Task: estimate the r2SCAN result for LiCo3B2 (P6/mmm, no. 191).
Answer: largest atomic moment 1.14 μB and size of the spin polarisation at Fermi level 69 %

Q: What does PBE give for Cs2Mn3Te4 (Ibam, no. 72)?
A: The largest atomic moment is 4.08 μB, the magnetisation is 0.00 T and the lead of parallel spins over the best other order is -314 meV per magnetic atom.